orthorhombic BaLa$_{2}$In$_{2}$S$_{7}$ (Pbam), r2SCAN-optimized structure
functional: CAM-B3LYP
calculated band gap: 4.88 eV

Mg3Al2Si3O12 (Ia-3d), on the r2SCAN structure
functional: HISS
calculated band gap: 8.28 eV
measured: band gap = 8.7 eV (pyrope, 300 K, normal-incidence specular reflectance)